Calculated properties

According to HSE06@PBE, Mg6O5S in P2/m (-2.25% uniaxial strain along [010], other dimensions held) has a calculated lowest direct band-gap energy E_dir of 3.046 eV.
According to DFT-LDA, Li3NbS4 in P-43m has an E_form of -1.18 eV per atom.